DFT results

With PET-OMat-S (machine-learned potential), we obtain for Mn2InB2 (Cmmm) (+1.8% shear strain between [001] and [100]) an energy relative to the unstrained cell of 1.198 meV/atom and a shear stress of 2.011 GPa.